Relaxed structures from a DFT study of Mn at the coincidence interface of Ir(111) with N-terminated WC-type TaN(0001)

They can include metastable forms and reference structures, such as a clean host or a free molecule. Learned potentials proposed many of the starting structures, and made any amorphous part.

A periodic cell (Ir92MnN52Ta39, net moment 3.2 μB), relaxed in r2SCAN with the first 42 atoms held:
184
Lattice="10.8748 0 0 -5.4374 9.4178 0 -0.4424 0.3898 22.8331" pbc="T T T"
Ta 2.518 2.429 19.241
Ta 5.437 3.144 19.211
Ta 8.373 3.817 19.227
Ta 0.431 4.548 19.25
Ta 3.359 5.335 19.235
Ta 6.307 6.026 19.199
Ta -1.634 6.714 19.235
Ta -3.7 8.926 19.242
Ta 7.546 0.942 19.285
Ta -0.363 1.655 19.287
Ta 1.271 7.481 19.29
Ta 4.24 8.224 19.278
Ta -0.823 9.672 19.267
N 5.052 4.891 20.339
N -2.933 5.482 20.339
N 4.171 2.059 20.404
N 7.041 2.669 20.366
N -0.926 3.288 20.415
N 2.119 4.188 20.413
N -0.013 6.172 20.416
N 3.01 7.044 20.401
N 6.004 7.678 20.366
N -2.02 8.349 20.378
N 9.274 0.473 20.512
N 1.413 1.151 20.454
N 0.789 9.212 20.477
Ir 5.238 0.463 22.201
Ir -0.283 5.341 22.249
Ir -0.427 0.524 22.306
Ir 2.227 0.54 22.324
Ir 7.886 0.484 22.339
Ir 3.841 2.701 22.312
Ir 6.597 2.845 22.31
Ir -1.568 2.986 22.341
Ir 2.414 5.045 22.276
Ir 5.122 5.132 22.324
Ir -3.023 5.276 22.327
Ir 3.671 7.456 22.255
Ir -4.503 7.576 22.338
Ir -1.763 7.695 22.265
Ir 1.035 7.58 22.386
Ir 1.052 2.857 22.463
Ir -1.253 8.749 1.645
Ir 2.856 1.648 1.712
Ir 0.112 1.689 1.72
Ir 5.597 1.653 1.657
Ir 8.309 1.702 1.679
Ir 1.48 4.045 1.702
Ir 4.216 3.99 1.666
Ir 6.932 4.037 1.653
Ir -1.232 4.086 1.684
Ir 2.834 6.347 1.665
Ir -2.615 6.411 1.665
Ir 0.1 6.411 1.677
Ir 5.53 6.362 1.665
Ir -4.005 8.731 1.691
Ir 1.496 8.746 1.681
Ir 4.194 8.726 1.687
Ir 1.48 0.894 3.918
Ir 4.21 0.882 3.88
Ir 6.918 0.887 3.885
Ir 9.624 0.899 3.911
Ir 2.847 3.226 3.882
Ir 5.561 3.233 3.885
Ir 0.112 3.262 3.9
Ir 8.265 3.252 3.884
Ir -1.255 5.613 3.904
Ir 1.483 5.587 3.902
Ir 4.191 5.577 3.887
Ir 6.903 5.596 3.881
Ir 2.838 7.945 3.883
Ir 5.543 7.938 3.905
Ir -2.595 7.958 3.89
Ir 0.127 7.961 3.906
Ir 2.842 0.104 6.113
Ir -1.256 2.456 6.109
Ir 1.464 2.463 6.128
Ir 4.196 2.454 6.124
Ir 6.908 2.458 6.125
Ir -2.614 4.818 6.126
Ir 0.105 4.816 6.115
Ir 2.82 4.806 6.129
Ir 5.549 4.798 6.12
Ir -3.958 7.166 6.107
Ir -1.244 7.17 6.116
Ir 1.48 7.164 6.106
Ir 4.192 7.151 6.105
Ir -5.323 9.518 6.097
Ir 0.124 9.513 6.132
Ir 2.831 9.505 6.121
Ir 8.223 1.65 8.335
Ir 0.058 1.676 8.312
Ir 2.827 1.693 8.333
Ir 4.165 3.991 8.349
Ir 6.884 4.023 8.345
Ir -1.295 4.052 8.339
Ir 5.567 6.334 8.331
Ir 0.121 6.383 8.302
Ir 4.2 8.689 8.304
Ir -3.955 8.756 8.3
Ir 5.564 1.66 8.356
Ir 1.405 4.044 8.369
Ir 2.814 6.325 8.354
Ir -2.565 6.418 8.358
Ir 1.482 8.656 8.386
Ir -1.202 8.751 8.354
Ir 9.56 0.799 10.468
Ir 1.406 0.944 10.455
Ir 4.194 1.086 10.505
Ir 8 3.117 10.527
Ir -0.122 3.223 10.479
Ir 2.643 3.326 10.528
Ir 4.359 5.405 10.512
Ir 7.061 5.641 10.531
Ir 2.961 7.773 10.479
Ir 5.62 7.92 10.451
Ir -2.553 8.098 10.456
Ir 6.858 0.652 10.56
Mn -0.95 5.898 10.604
N 4.261 1.931 12.298
N 7.148 2.687 12.285
N 2.157 4.074 12.306
N 5.035 4.821 12.288
N -2.884 5.567 12.307
N 0.01 6.283 12.292
N 2.933 7.094 12.329
N 0.903 9.22 12.292
N 9.294 0.522 12.418
N 1.301 1.169 12.419
N -0.703 3.348 12.369
N 5.853 7.78 12.414
N -2.099 8.392 12.361
Ta 3.376 5.34 13.447
Ta 1.247 7.489 13.446
Ta 4.638 0.23 13.453
Ta 7.559 0.99 13.483
Ta -0.369 1.704 13.547
Ta 2.582 2.415 13.476
Ta 5.483 3.148 13.469
Ta 8.417 3.856 13.468
Ta 0.48 4.624 13.457
Ta 6.302 6.02 13.461
Ta -1.626 6.735 13.502
Ta 4.199 8.215 13.53
Ta -3.715 8.922 13.53
N 5.053 4.836 14.944
N 9.226 0.484 15.007
N 1.299 1.207 15.002
N 4.217 1.93 14.956
N 7.145 2.649 14.957
N -0.8 3.372 14.984
N 2.134 4.117 14.95
N -2.889 5.53 14.955
N 0.04 6.272 14.969
N 2.954 7.007 14.971
N 5.887 7.721 14.99
N -2.053 8.446 14.981
N 0.857 9.174 14.959
Ta 5.466 3.134 16.346
Ta 6.306 6.03 16.349
Ta 7.557 0.957 16.384
Ta -0.383 1.684 16.401
Ta 2.543 2.416 16.368
Ta 8.398 3.849 16.359
Ta 0.451 4.582 16.363
Ta 3.373 5.315 16.352
Ta -1.636 6.753 16.364
Ta 1.285 7.484 16.371
Ta 4.21 8.206 16.39
Ta -3.726 8.931 16.382
Ta -0.804 9.657 16.366
N 5.037 4.832 17.732
N -2.895 5.537 17.738
N 9.237 0.47 17.813
N 1.296 1.203 17.78
N 4.208 1.932 17.762
N 7.134 2.63 17.758
N -0.809 3.361 17.772
N 2.109 4.11 17.757
N 0.034 6.269 17.777
N 2.942 7.004 17.778
N 5.891 7.723 17.761
N -2.043 8.451 17.764
N 0.863 9.17 17.804

A slab (Ir93MnN52Ta39, net moment 3.3 μB), relaxed in r2SCAN with the first 42 atoms held:
185
Lattice="10.8748 0 0 -5.4374 9.4178 0 0 0 33.91" pbc="T T F"
Ta 2.518 2.429 13.333
Ta 5.437 3.144 13.303
Ta 8.373 3.817 13.319
Ta 0.431 4.548 13.342
Ta 3.359 5.335 13.327
Ta 6.307 6.026 13.291
Ta -1.634 6.714 13.327
Ta -3.7 8.926 13.334
Ta 4.614 0.254 13.359
Ta 7.546 0.942 13.377
Ta -0.363 1.655 13.379
Ta 1.271 7.481 13.382
Ta 4.24 8.224 13.37
N 5.052 4.891 14.431
N -2.933 5.482 14.431
N 1.413 1.151 14.546
N 4.171 2.059 14.496
N 7.041 2.669 14.458
N -0.926 3.288 14.507
N 2.119 4.188 14.505
N -0.013 6.172 14.508
N 3.01 7.044 14.493
N 6.004 7.678 14.458
N -2.02 8.349 14.47
N 9.274 0.473 14.604
N 0.789 9.212 14.569
Ir 5.238 0.463 16.293
Ir -0.283 5.341 16.341
Ir 3.671 7.456 16.347
Ir 2.227 0.54 16.417
Ir 7.886 0.484 16.431
Ir 10.448 0.524 16.398
Ir 3.841 2.701 16.404
Ir 6.597 2.845 16.402
Ir -1.568 2.986 16.433
Ir 2.414 5.045 16.368
Ir 5.122 5.132 16.416
Ir -3.023 5.276 16.419
Ir 6.372 7.576 16.43
Ir -1.763 7.695 16.357
Ir 1.035 7.58 16.478
Ir 1.052 2.857 16.555
N 9.226 0.482 6.527
N 1.279 1.205 6.517
N 4.205 1.928 6.51
N 7.135 2.653 6.512
N -0.811 3.378 6.517
N 2.118 4.103 6.511
N 5.044 4.825 6.499
N -2.903 5.549 6.502
N 0.025 6.276 6.518
N 2.954 7.001 6.521
N 5.879 7.722 6.51
N -2.07 8.447 6.513
N 0.858 9.174 6.527
Ta 4.619 0.231 7.511
Ta 7.551 0.958 7.52
Ta -0.394 1.684 7.52
Ta 2.531 2.405 7.506
Ta 5.458 3.126 7.494
Ta 8.393 3.853 7.498
Ta 0.45 4.579 7.508
Ta 3.373 5.303 7.5
Ta 6.297 6.027 7.487
Ta -1.647 6.752 7.499
Ta 1.284 7.479 7.519
Ta 4.206 8.209 7.516
Ta -3.747 8.929 7.505
N 9.227 0.471 9.108
N 1.277 1.196 9.098
N 4.204 1.915 9.089
N 7.136 2.631 9.09
N -0.809 3.36 9.096
N 2.111 4.094 9.09
N 5.038 4.82 9.076
N -2.897 5.538 9.078
N 0.032 6.268 9.096
N 2.949 7.002 9.1
N 5.878 7.726 9.088
N -2.06 8.442 9.091
N 0.866 9.162 9.107
Ta 5.459 3.126 10.446
Ta 6.299 6.028 10.439
Ta 4.627 0.231 10.468
Ta 7.555 0.95 10.481
Ta -0.391 1.675 10.481
Ta 2.531 2.406 10.462
Ta 8.392 3.844 10.452
Ta 0.442 4.574 10.464
Ta 3.365 5.307 10.454
Ta -1.644 6.749 10.454
Ta 1.28 7.477 10.481
Ta 4.209 8.203 10.474
Ta -3.735 8.926 10.46
N 5.034 4.828 11.832
N -2.899 5.535 11.834
N 9.237 0.465 11.908
N 1.288 1.196 11.873
N 4.203 1.928 11.864
N 7.131 2.625 11.857
N -0.815 3.352 11.87
N 2.102 4.104 11.861
N 0.027 6.265 11.88
N 2.942 7.003 11.88
N 5.889 7.721 11.853
N -2.051 8.447 11.861
N 0.861 9.167 11.909
Ir 2.424 2.053 18.638
Ir 5.158 2.052 18.587
Ir 7.867 2.093 18.606
Ir 1.049 4.442 18.624
Ir 3.785 4.391 18.593
Ir 6.497 4.428 18.582
Ir -1.67 4.475 18.61
Ir 2.401 6.744 18.59
Ir -3.05 6.803 18.591
Ir -0.337 6.805 18.603
Ir 5.1 6.753 18.592
Ir -4.438 9.127 18.623
Ir -1.692 9.149 18.572
Ir 1.054 9.142 18.603
Ir 3.758 9.119 18.612
Ir -0.322 2.085 18.654
Ir 1.05 1.29 20.846
Ir 3.771 1.277 20.812
Ir 6.482 1.279 20.815
Ir 9.196 1.284 20.831
Ir 2.414 3.634 20.814
Ir 5.13 3.634 20.818
Ir 7.842 3.641 20.815
Ir -0.31 3.658 20.831
Ir -1.678 6.007 20.828
Ir 1.05 5.995 20.828
Ir 3.761 5.987 20.813
Ir 6.478 5.993 20.814
Ir -3.032 8.349 20.822
Ir 2.399 8.347 20.81
Ir 5.107 8.344 20.827
Ir -0.313 8.353 20.832
Ir 5.133 0.489 23.043
Ir 7.843 0.491 23.046
Ir 3.767 2.856 23.046
Ir 6.485 2.855 23.046
Ir 2.39 5.218 23.043
Ir 5.122 5.204 23.044
Ir 7.847 5.216 23.036
Ir 3.761 7.557 23.037
Ir 6.488 7.559 23.049
Ir 2.416 0.508 23.058
Ir 10.561 0.494 23.07
Ir 1.054 2.86 23.063
Ir 9.2 2.855 23.052
Ir -0.312 5.208 23.051
Ir -1.677 7.575 23.055
Ir 1.039 7.564 23.061
Ir -0.301 2.077 25.234
Ir 2.418 2.076 25.245
Ir 7.828 2.059 25.237
Ir -1.659 4.435 25.235
Ir -3.013 6.787 25.241
Ir 5.111 6.768 25.236
Ir -4.376 9.139 25.234
Ir 3.759 9.125 25.227
Ir 5.128 2.056 25.27
Ir 3.756 4.434 25.266
Ir 6.46 4.41 25.255
Ir 1.042 4.474 25.298
Ir -0.316 6.781 25.295
Ir 2.349 6.773 25.298
Ir -1.631 9.11 25.304
Ir 1.012 9.088 25.31
Ir 1.067 1.298 27.414
Ir 3.75 1.314 27.397
Ir 6.495 1.287 27.396
Ir 9.216 1.305 27.416
Ir -0.342 3.614 27.394
Ir 2.424 3.62 27.395
Ir 7.848 3.603 27.41
Ir -1.801 5.92 27.384
Ir 3.768 5.994 27.394
Ir 6.454 6.016 27.41
Ir -3.072 8.334 27.397
Ir 5.146 8.347 27.415
Ir 2.529 8.416 27.387
Mn 5.126 3.635 27.653

A slab (Ir93MnN52Ta39, net moment 3.4 μB), relaxed in r2SCAN with the first 42 atoms held:
185
Lattice="10.8748 0 0 -5.4374 9.4178 0 0 0 33.91" pbc="T T F"
Ta 2.518 2.429 13.333
Ta 5.437 3.144 13.303
Ta 8.373 3.817 13.319
Ta 0.431 4.548 13.342
Ta 3.359 5.335 13.327
Ta 6.307 6.026 13.291
Ta -1.634 6.714 13.327
Ta -3.7 8.926 13.334
Ta 4.614 0.254 13.359
Ta 7.546 0.942 13.377
Ta -0.363 1.655 13.379
Ta 1.271 7.481 13.382
Ta 4.24 8.224 13.37
N 5.052 4.891 14.431
N -2.933 5.482 14.431
N 1.413 1.151 14.546
N 4.171 2.059 14.496
N 7.041 2.669 14.458
N -0.926 3.288 14.507
N 2.119 4.188 14.505
N -0.013 6.172 14.508
N 3.01 7.044 14.493
N 6.004 7.678 14.458
N -2.02 8.349 14.47
N 9.274 0.473 14.604
N 0.789 9.212 14.569
Ir 5.238 0.463 16.293
Ir -0.283 5.341 16.341
Ir 3.671 7.456 16.347
Ir 2.227 0.54 16.417
Ir 7.886 0.484 16.431
Ir 10.448 0.524 16.398
Ir 3.841 2.701 16.404
Ir 6.597 2.845 16.402
Ir -1.568 2.986 16.433
Ir 2.414 5.045 16.368
Ir 5.122 5.132 16.416
Ir -3.023 5.276 16.419
Ir 6.372 7.576 16.43
Ir -1.763 7.695 16.357
Ir 1.035 7.58 16.478
Ir 1.052 2.857 16.555
N 9.226 0.482 6.527
N 1.278 1.205 6.517
N 4.205 1.928 6.51
N 7.135 2.653 6.512
N -0.811 3.378 6.517
N 2.118 4.103 6.511
N 5.044 4.825 6.499
N -2.903 5.549 6.502
N 0.025 6.276 6.518
N 2.954 7.001 6.521
N 5.879 7.722 6.51
N -2.07 8.447 6.513
N 0.858 9.174 6.527
Ta 4.619 0.231 7.511
Ta 7.551 0.958 7.52
Ta -0.394 1.684 7.52
Ta 2.531 2.405 7.506
Ta 5.458 3.126 7.494
Ta 8.392 3.853 7.498
Ta 0.45 4.579 7.508
Ta 3.373 5.303 7.5
Ta 6.297 6.027 7.487
Ta -1.647 6.752 7.499
Ta 1.283 7.479 7.519
Ta 4.206 8.208 7.516
Ta -3.747 8.929 7.505
N 9.227 0.471 9.108
N 1.277 1.196 9.098
N 4.204 1.915 9.089
N 7.136 2.632 9.09
N -0.809 3.36 9.096
N 2.111 4.095 9.09
N 5.038 4.82 9.076
N -2.897 5.538 9.078
N 0.032 6.268 9.096
N 2.949 7.002 9.1
N 5.878 7.726 9.088
N -2.06 8.442 9.091
N 0.866 9.162 9.107
Ta 5.459 3.126 10.446
Ta 6.299 6.028 10.439
Ta 4.627 0.231 10.468
Ta 7.555 0.95 10.481
Ta -0.391 1.675 10.481
Ta 2.531 2.406 10.462
Ta 8.392 3.844 10.452
Ta 0.442 4.574 10.464
Ta 3.365 5.307 10.454
Ta -1.644 6.749 10.454
Ta 1.28 7.477 10.481
Ta 4.209 8.203 10.474
Ta -3.735 8.926 10.46
N 5.034 4.828 11.832
N -2.899 5.535 11.834
N 9.237 0.465 11.908
N 1.288 1.196 11.873
N 4.203 1.928 11.864
N 7.131 2.625 11.857
N -0.815 3.352 11.87
N 2.102 4.104 11.861
N 0.027 6.265 11.88
N 2.942 7.003 11.88
N 5.889 7.721 11.854
N -2.051 8.447 11.861
N 0.861 9.167 11.909
Ir 2.422 2.052 18.637
Ir 5.157 2.052 18.586
Ir 7.868 2.093 18.605
Ir 1.047 4.442 18.622
Ir 3.784 4.391 18.592
Ir 6.496 4.429 18.582
Ir -1.67 4.474 18.61
Ir 2.4 6.744 18.592
Ir -3.051 6.804 18.591
Ir -0.338 6.807 18.607
Ir 5.099 6.753 18.592
Ir -4.439 9.127 18.622
Ir -1.694 9.149 18.572
Ir 1.054 9.143 18.604
Ir 3.757 9.12 18.611
Ir -0.322 2.085 18.654
Ir 1.045 1.289 20.844
Ir 3.77 1.278 20.81
Ir 6.479 1.281 20.815
Ir 9.195 1.286 20.829
Ir 2.414 3.635 20.812
Ir 5.13 3.634 20.816
Ir 7.839 3.645 20.814
Ir -0.312 3.657 20.828
Ir -1.68 6.007 20.831
Ir 1.05 5.996 20.83
Ir 3.76 5.986 20.813
Ir 6.478 5.995 20.814
Ir -3.034 8.349 20.826
Ir 2.398 8.347 20.811
Ir 5.105 8.342 20.827
Ir -0.314 8.354 20.837
Ir 2.408 0.516 23.046
Ir 5.13 0.499 23.049
Ir 7.844 0.496 23.041
Ir 3.768 2.861 23.044
Ir 6.484 2.86 23.045
Ir 9.199 2.855 23.049
Ir 2.392 5.216 23.046
Ir 5.123 5.203 23.043
Ir 7.844 5.214 23.047
Ir 3.761 7.558 23.039
Ir 10.559 0.497 23.063
Ir 1.052 2.858 23.058
Ir -0.313 5.2 23.05
Ir -1.682 7.576 23.064
Ir 1.041 7.564 23.071
Ir 6.485 7.558 23.052
Ir -0.3 2.07 25.239
Ir 7.82 2.066 25.243
Ir -1.656 4.436 25.241
Ir -3.022 6.787 25.242
Ir 5.108 6.765 25.245
Ir -4.38 9.144 25.238
Ir 3.762 9.128 25.229
Ir 2.426 2.081 25.256
Ir 5.125 2.086 25.293
Ir 3.768 4.425 25.274
Ir 6.454 4.407 25.283
Ir 1.043 4.463 25.281
Ir -0.307 6.774 25.3
Ir 2.36 6.77 25.285
Ir -1.649 9.127 25.264
Ir 1.023 9.098 25.28
Ir 1.07 1.303 27.419
Ir 3.78 1.283 27.394
Ir 6.464 1.269 27.401
Ir 9.204 1.295 27.423
Ir -0.341 3.605 27.395
Ir 7.868 3.611 27.395
Ir 2.419 3.68 27.38
Ir -1.784 5.947 27.385
Ir 3.736 5.964 27.386
Ir 6.467 6.031 27.393
Ir -3.057 8.334 27.415
Ir 5.129 8.344 27.422
Ir 2.495 8.41 27.398
Mn -0.306 8.27 27.573

A slab (Ir93MnN52Ta39, net moment 0.4 μB), relaxed in r2SCAN with the first 42 atoms held:
185
Lattice="10.8748 0 0 -5.4374 9.4178 0 0 0 33.91" pbc="T T F"
Ta 2.518 2.429 13.333
Ta 5.437 3.144 13.303
Ta 8.373 3.817 13.319
Ta 0.431 4.548 13.342
Ta 3.359 5.335 13.327
Ta 6.307 6.026 13.291
Ta -1.634 6.714 13.327
Ta -3.7 8.926 13.334
Ta 4.614 0.254 13.359
Ta 7.546 0.942 13.377
Ta -0.363 1.655 13.379
Ta 1.271 7.481 13.382
Ta 4.24 8.224 13.37
N 5.052 4.891 14.431
N -2.933 5.482 14.431
N 1.413 1.151 14.546
N 4.171 2.059 14.496
N 7.041 2.669 14.458
N -0.926 3.288 14.507
N 2.119 4.188 14.505
N -0.013 6.172 14.508
N 3.01 7.044 14.493
N 6.004 7.678 14.458
N -2.02 8.349 14.47
N 9.274 0.473 14.604
N 0.789 9.212 14.569
Ir 5.238 0.463 16.293
Ir -0.283 5.341 16.341
Ir 3.671 7.456 16.347
Ir 2.227 0.54 16.417
Ir 7.886 0.484 16.431
Ir 10.448 0.524 16.398
Ir 3.841 2.701 16.404
Ir 6.597 2.845 16.402
Ir -1.568 2.986 16.433
Ir 2.414 5.045 16.368
Ir 5.122 5.132 16.416
Ir -3.023 5.276 16.419
Ir 6.372 7.576 16.43
Ir -1.763 7.695 16.357
Ir 1.035 7.58 16.478
Ir 1.052 2.857 16.555
Mn -0.383 7.962 5.415
N 0.016 6.354 6.437
N -1.98 8.415 6.433
N 0.803 9.113 6.445
N 9.215 0.47 6.51
N 1.298 1.191 6.501
N 4.195 1.946 6.516
N 7.115 2.643 6.486
N -0.807 3.388 6.499
N 2.131 4.121 6.486
N 5.047 4.819 6.477
N -2.911 5.52 6.508
N 2.988 6.995 6.526
N 5.899 7.696 6.486
Ta 7.542 0.943 7.541
Ta -0.389 1.68 7.507
Ta 2.494 2.401 7.498
Ta 5.474 3.117 7.465
Ta 8.417 3.815 7.489
Ta 0.445 4.591 7.529
Ta 3.364 5.296 7.469
Ta 6.302 6.036 7.457
Ta 4.229 8.244 7.509
Ta -3.727 8.92 7.527
Ta 4.604 0.293 7.583
Ta -1.688 6.698 7.574
Ta 1.351 7.464 7.59
N 9.223 0.474 9.109
N 1.277 1.192 9.099
N 4.206 1.905 9.11
N 7.151 2.62 9.084
N -0.803 3.364 9.097
N 2.093 4.088 9.084
N 5.039 4.82 9.062
N -2.888 5.547 9.1
N 0.031 6.26 9.071
N 2.939 7.007 9.122
N 5.882 7.746 9.082
N -2.07 8.445 9.067
N 0.87 9.168 9.083
Ta 5.461 3.127 10.44
Ta 3.365 5.306 10.447
Ta 6.298 6.029 10.432
Ta 4.627 0.231 10.476
Ta 7.558 0.951 10.478
Ta -0.391 1.676 10.476
Ta 2.53 2.405 10.461
Ta 8.393 3.844 10.451
Ta 0.441 4.572 10.462
Ta -1.645 6.75 10.462
Ta 1.28 7.476 10.488
Ta 4.208 8.204 10.473
Ta -3.738 8.928 10.459
N 5.034 4.828 11.827
N -2.903 5.534 11.835
N 9.237 0.464 11.907
N 1.289 1.198 11.872
N 4.204 1.932 11.864
N 7.129 2.626 11.855
N -0.816 3.352 11.869
N 2.103 4.106 11.858
N 0.027 6.264 11.882
N 2.945 7 11.881
N 5.89 7.72 11.852
N -2.052 8.448 11.863
N 0.862 9.168 11.911
Ir 2.422 2.053 18.637
Ir 5.156 2.052 18.586
Ir 7.866 2.094 18.605
Ir 1.046 4.442 18.623
Ir 3.783 4.392 18.592
Ir 6.495 4.429 18.581
Ir -1.671 4.474 18.61
Ir 2.399 6.745 18.591
Ir -3.053 6.805 18.591
Ir -0.339 6.806 18.605
Ir 5.098 6.754 18.591
Ir -4.44 9.128 18.623
Ir -1.695 9.149 18.572
Ir 1.053 9.143 18.603
Ir 3.756 9.12 18.612
Ir -0.323 2.086 18.655
Ir 1.046 1.291 20.845
Ir 3.768 1.277 20.81
Ir 6.478 1.28 20.814
Ir 9.192 1.286 20.831
Ir 2.41 3.635 20.812
Ir 5.128 3.635 20.814
Ir 7.839 3.644 20.815
Ir -0.314 3.66 20.834
Ir -1.682 6.008 20.829
Ir 1.046 5.995 20.829
Ir 3.757 5.987 20.813
Ir 6.476 5.995 20.813
Ir 2.394 8.347 20.81
Ir 5.103 8.344 20.826
Ir -3.035 8.35 20.826
Ir -0.317 8.354 20.833
Ir 5.128 0.496 23.044
Ir 7.839 0.495 23.044
Ir 3.765 2.86 23.042
Ir 6.479 2.859 23.043
Ir 2.39 5.217 23.045
Ir 5.119 5.204 23.04
Ir 7.838 5.216 23.044
Ir 3.759 7.559 23.035
Ir 6.481 7.56 23.05
Ir 2.411 0.512 23.057
Ir 10.556 0.496 23.068
Ir 1.051 2.86 23.061
Ir 9.194 2.856 23.054
Ir -0.317 5.208 23.06
Ir -1.684 7.578 23.063
Ir 1.037 7.567 23.068
Ir -0.304 2.074 25.234
Ir 7.814 2.062 25.238
Ir -1.665 4.435 25.235
Ir -3.02 6.792 25.241
Ir 5.101 6.762 25.236
Ir -4.385 9.147 25.234
Ir 3.755 9.128 25.225
Ir 2.42 2.082 25.253
Ir 5.12 2.075 25.272
Ir 3.763 4.426 25.27
Ir 6.446 4.408 25.276
Ir 1.035 4.472 25.286
Ir -0.318 6.784 25.293
Ir 2.346 6.777 25.285
Ir -1.64 9.114 25.291
Ir 1.009 9.092 25.295
Ir 1.071 1.307 27.417
Ir 3.796 1.293 27.379
Ir 6.439 1.279 27.384
Ir 9.204 1.299 27.416
Ir -0.351 3.608 27.392
Ir 7.852 3.606 27.386
Ir 2.422 3.675 27.376
Ir -1.809 5.922 27.381
Ir 3.733 5.961 27.381
Ir 6.454 6.027 27.386
Ir -3.086 8.339 27.395
Ir 5.129 8.348 27.414
Ir 2.514 8.415 27.384
